Measurements on Nb2O5 (phase not stated) find a band gap of 3.4 eV (n-type). orthorhombic Nb₂O₅ (space group Pmmn, #59) was studied in PBEsol, where its calculated energy band gap equals 2.2 eV.
Within HSE06@PBE, tetragonal ordered Mg₀.₅Cd₀.₂₅Zn₀.₂₅S (space group P4mm, #99) is found to have a calculated energy band gap of 1.5 eV.